Computed values

Task: estimate the PBEsol on HSE06 geometries result for Zn on a lattice site (Zn_Si) in silicon (charge 0, spin 1, about C3v symmetry, nucleus: Si with 3 Si at 2.33 to 2.35 Å and 1 Zn at 2.45 Å, 2.45 Å from the atom with the most spin, mean of 3 alike) (remark: the ground state is unsure; sensitive to the k-mesh; the isotropic part lacks core polarization).
Answer: ²⁹Si Fermi contact term -27.9 MHz and ²⁹Si anisotropic hyperfine parameter b (with A∥ = a + 2b) -9.72 MHz